Computed values

vacancy-compensated Zr-doped Al0.75Sc0.25N in the layered hexagonal phase, kept flat, with 6.25% Zr and 2.08% vacancies per cation site, pinned to the wurtzite polymorph's (0001) surface mesh, biaxial in-plane strain of +2%, cation disorder from a single Al32Sc12Zr3N48 SQS | r2SCAN+rVV10 (remark: not checked against measurements) | energy relative to the wurtzite film 102.5 meV per formula unit
a-In-Zn-O (cation ratio In:Zn = 1:1), Zn atom (bonded to 4 O at 1.94 to 2.02 Å), defect-free quenched configuration #7 | HSE06 on r2SCAN geometries (remark: such values missed their lab check; a learned potential made the glass) | quadrupole coupling C_Q of ⁶⁷Zn 28.0 MHz
zinc-blende gallium(III) phosphide (#216), phosphorus vacancy (V_{P}), total magnetization (μB): 1 for q = -2, 0 for q = -3 | DD-r2SCAN (remark: one charge is never the lowest (negative U); the same atoms are lower as another defect) | mass-weighted displacement ΔQ between the charge states (-2/-3) 4.93 amu^½ Å | largest displacement of an atom between the charge states (-2/-3) 0.30 Å
IrSi (iridium monosilicide) (#62), substrate-free layer, 3.14 nm thick, parallel to the (001) plane, 40 atomic planes, both surfaces ending in Si 0.89 Å above the adjacent Ir plane as cut, current in the [010] direction at 300 K, from atomic-sphere projections | r2SCAN meta-GGA | share of the ballistic conductance carried by surface states (over 75% of their weight within 5 Å of the surface) 17 %
Si(100)-(2×1) with the dangling bond of every dimer atom saturated by one Cl, I atom (in I3Ti; bonded to Ti; one of 3 alike) of reacted TiI4 (split into ClI3Ti (with Cl from the slab, with no bond to the surface) and I (on Si)), at a coverage of 0.85/nm² | PBEsol ΔSCF on r2SCAN+rVV10 geometries (remark: its lab check passed, but had no case like this; other products may be lower; less sure, as electrons probably drifted into a level that the hole pulls down) | core-level I 3d5/2 binding energy (from the vacuum level of the adsorbate-free surface, calibrated to one measured line) 625.42 eV
near-surface H out-diffusion in Ru(10-10), 7 H* per cell, areal density 10.1 nm⁻², weakest-binding H emerging from its minimum-energy site ≤ 2.15 Å deep to its minimum-energy surface site, other H* staying adsorbed | r2SCAN+rVV10 on rescaled rev-vdW-DF2 geometries (remark: not checked against measurements) | overall barrier (without zero-point energy) 0.14 eV
p(2×2)-reconstructed clean Ge(100) with buckled dimers, one impact of a neutral 15 eV Ar atom, incidence angle 0° from the normal, aiming point displaced 0.1 Å from the centre of the widest gap between the outermost atoms, closest approach of the incident line 1.88 Å to Ge 1.6 Å down and 0.26 Å to Ge 3.0 Å down from the top, substrate temperature 0 K, depths taken below the uppermost host atom, with negative values above it | r2SCAN molecular dynamics (remark: one trajectory, not a mean) | depth of the projectile (at 49.8 fs) 1.30 Å | depth of the projectile (at 67.3 fs) 1.25 Å | depth of the projectile (at 106.3 fs) 0.19 Å | depth of the projectile (at 124.3 fs) -0.37 Å | depth of the projectile (at 142.3 fs) -0.94 Å | depth of the projectile (at 178.3 fs) -2.10 Å
monoclinic HfO2 (P21/c), interstitial Rh, charge 0, spin 1/2, about C1 symmetry, nucleus: O with 3 Hf at 2.09 to 2.23 Å and 1 Rh at 2.11 Å, 2.11 Å from the atom with the most spin | HSE06 hybrid DFT (remark: this charge is never the stable one) | net p spin on the atom (in its PAW sphere) 0.044 electrons
zinc-blende gallium(III) arsenide (#216), copper atom occupying a gallium lattice site adjacent to lithium at an interstitial site (Cu_{Ga}–Li_{i}), most favourable atomic arrangement for each defect charge | DD-r2SCAN | transition level above valence band (0/-1) 0.21 eV | pressure coefficient of the transition level's height above the valence band (0/-1) 0 meV/GPa | pressure coefficient of the transition level's depth below the conduction band (0/-1) 114 meV/GPa
oxidation of the Si-Si bond in the silicon cluster model SiH2F-SiH3 by aqueous H2O2/HF, one-step oxidation by 1 molar preassociated etchant with 3 added explicit waters | LC-ωPBE-D3(BJ)/SMD//B3LYP-D4 (remark: this method missed its lab check) | Gibbs energy of the reactant complex relative to the separated reactants (25 °C) 20.8 kJ/mol | Gibbs energy of the transition state relative to the separated reactants (3 Si-O bonds form, Si-Si breaks, O-O breaks and 4 H transfers, 25 °C) 92.4 kJ/mol | Gibbs energy of the product complex relative to the separated reactants (25 °C) -511.8 kJ/mol
Zr–O bond scission in aqueous Zr(OH)3-OZr(OH)3, a molecular model of ZrO2, by H2O with the aid of NH3, microsolvated by 3 additional H2O, c(etchant) = 1 mol/L, bond hydrolysis | PBE0-D3(BJ)/SMD//B3LYP-D4 (remark: this method missed its lab check; includes the metal's uptake of water; the metal may hold too few waters; forms with a further bridge, which can be much lower, were left out) | Gibbs energy of the reactant complex relative to the separated reactants (25 °C) -67.7 kJ/mol | Gibbs energy of the product complex relative to the separated reactants (25 °C) -30.7 kJ/mol
a single Ir adatom at an A step (with a square microfacet) of Pd(111) | RPBE (remark: the adatom is metastable, as it's lower once it enters or rearranges the surface; functionals disagree on its spin; the slab's magnetism may be an artefact) | energy at the step's foot relative to the terrace -1.122 eV
bcc Mo Σ9 (221)[1-10] symmetric tilt grain boundary, Cl diffusion | DFT (PBEsol) (remark: the same calculation in r2SCAN missed its lab check) | energy of the substitutional Cl above the most stable state of Cl there 0.16 eV | energy of the pair of substitutional Cl and a vacancy on Mo sites above the most stable state of Cl there 0.15 eV | energy of the Cl interstitial or interstitialcy above the most stable state of Cl there 0.00 eV
GeSe (amorphous), reaction Ge-Ge + H2 → Ge-H + H-Ge of one molecule with one Ge-Ge bond, for one 2.72 Å bond taken as typical, between an attacked Ge with 2 Se and 1 Ge nearest neighbours and a leaving Ge with 2 Se and 2 Ge at 114°, 115° and 127° to the bond | rev-vdW-DF2 on r2SCAN+rVV10 geometries (remark: not checked against measurements; a learned potential made the glass) | energy of the molecule beside the bond before it reacts (relative to the free gas and the empty glass) 0.04 eV
H_i near the SiO2/Al0.25Ga0.75N interface, both polar faces of Al0.25Ga0.75N, 3.4 Å into the Al0.25Ga0.75N from interface 1, the metal face, (0001), of Al0.25Ga0.75N against SiO2, bonded to 1 N at charge +1, bonded to 2 Al + 1 Ga at charge -1, Fermi level at the VBM of Al0.25Ga0.75N, against H2 molecules | HSE06 hybrid DFT (remark: one site in one model; the H stays a proton, with its electrons on the stack's own atoms; not checked against measurements) | formation energy (charge 0) 2.65 eV
WO3(001) (monoclinic phase, bare surface), etch step NF3(g) → F (on 1 W) + NF2 (on 1 O) (NF3 breaking its N-F bond), lateral cell area of 1.08 nm² | RPBE//r2SCAN+rVV10 (remark: not checked against measurements) | adsorption energy before reaction (negative if bound) 0.33 eV | reaction energy (from the separated reactants to the product) 0.35 eV
unfunctionalized NiAl(110), ordered monolayer of the alkyne C6H10 (R-C≡CH → RCC* + ½ H2, R = butyl), surface density 4.33 molecules per nm², 1 in each cell | r2SCAN+rVV10 on rev-vdW-DF2 geometries (remark: this kind of calculation missed its lab check; such changes were mostly too negative) | change in work function on coating -1.48 eV
Mo2C (dimolybdenum carbide) (#60), iridium atom occupying a molybdenum lattice site (Ir_{Mo}) | PBEsol on r2SCAN geometries (remark: not checked against measurements) | solution energy (against bulk Ir and bulk Mo) 1.25 eV
Ir(CH2CHCH2)3* dissociation to Ir(CH2CHCH2)2(CH2CHCH)* + H* on CH2CHCH2/Ir(211) with 2.2 CH2CHCH2 species/nm², simulation cell of 1.82 nm² in the surface plane | harmonic transition-state theory on RPBE//rev-vdW-DF2 (remark: may be too fast, as any rise to the separated fragments isn't counted; the reactant is unbound in this method, so this means little) | log10 of the forward rate constant in s⁻¹ (200 °C) 11.4 | log10 of the forward rate constant in s⁻¹ (300 °C) 11.7 | log10 of the forward rate constant in s⁻¹ (400 °C) 11.9
reduced-density amorphous InGaZnO4 (ρ = 5.53 g cm⁻³), O atom (bonded to 1 In, 1 Ga and 1 Zn; 2.59 Å from the defect) at an O vacancy holding one H (charge -1; as H on metal; the missing O was bonded to 1 Ga and 2 Zn; nearest metals Zn at 1.2 Å, Zn at 1.8 Å, Ga at 1.9 Å, Zn at 3.3 Å and Ga at 3.8 Å) | LAK on r2SCAN geometries (remark: such values missed their lab check; a learned potential made the glass; it may ionize in a larger cell; metals trap two of the electrons, and in HSE06 such forms are almost never as stable as charge +1) | quadrupole coupling C_Q of ¹⁷O 4.42 MHz
reaction of RhCl2F with HF to form RhClF2 and HCl in the gas phase | collision-limit rate theory on ωB97M-V//ωB97X-D3(BJ) (remark: this method missed its lab check on rates; no saddle was found, and the real rate may be far lower) | log10 of an upper bound on the rate constant in cm³ molecule⁻¹ s⁻¹ (100 °C, high-pressure limit) -16.5 | log10 of an upper bound on the rate constant in cm³ molecule⁻¹ s⁻¹ (200 °C, high-pressure limit) -15.0 | log10 of an upper bound on the rate constant in cm³ molecule⁻¹ s⁻¹ (300 °C, high-pressure limit) -14.0 | log10 of an upper bound on the rate constant in cm³ molecule⁻¹ s⁻¹ (400 °C, high-pressure limit) -13.3
the gas-phase protolysis Pt(CH3O)(CH3)(cod) + CH3OH → Pt(CH3O)2(cod) + CH4, cod: 1,5-cyclooctadiene | PW6B95-D3(BJ)//ωB97X-D3(BJ) (remark: the same calculation in ωB97M-V missed its lab check on activation energies) | activation enthalpy at 298 K (from separated reactants, singlet path) 159.1 kJ/mol
perovskite BaTiO3 with 2 K at Ba sites and 2 Ta at Ti sites among 8 formula units, one quasirandom supercell, unstressed, monoclinic Cm, pseudocubic a ≤ b ≤ c, single domain at T = 0 K under constant strain | DFT (PBEsol) (remark: the same calculation in r2SCAN+rVV10 missed its lab check; the cell is polar, so this may be a frozen ferroelectric's response) | mean static permittivity 62.7 | static permittivity along a 74.5 | static permittivity along b 74.5 | static permittivity along c 39.3
three-coordinated Si defect (2 × Si, 1 × O neighbors) near the interface of Si(001) with SiO2, 1.2 Å into the Si from interface 1, total charge 0, reaction: Si-H + NH3 → Si-NH2 + H2 | HISS (remark: one path at one site in one model; not checked against measurements) | energy of the initial state relative to the neutral passivated site alone and NH3 in the gas -0.06 eV | energy of the transition state relative to the neutral passivated site alone and NH3 in the gas 0.87 eV | energy of the final state relative to the neutral passivated site alone and NH3 in the gas -0.18 eV